Formula & Symmetry & Case & Functional & Remark & Result \\
\hline
VNi6Bi & P4/mmm & -3% biaxial strain in the (001) plane & LDA & - & density of states N(E) averaged over approximately E$_{F}$ ± 0.2 eV 0.777 states/eV per atom; E$_{strain}$ 19.58 meV per atom; average in-plane stress (σ$_{xx}$ + σ$_{yy}$)/2 (tensile > 0) -9.705 GPa \\
Ga2Al2AsN3 & P3m1 & - & LAK & - & density of states N(E) averaged over approximately E$_{F}$ ± 0.2 eV 0.137 states/eV per atom \\
rhombohedral Al$_{3}$In$_{4}$Sb$_{4}$As$_{3}$ & R3m & - & HISS+SOC & doubtful: the gap is so narrow that the bands may be crossed or inverted & theoretical direct gap E$_{g}$,dir 0.141 eV \\
Ag3P & Pmmn & - & GGA-PBEsol & - & theoretical VBM–CBM gap 0.00 eV \\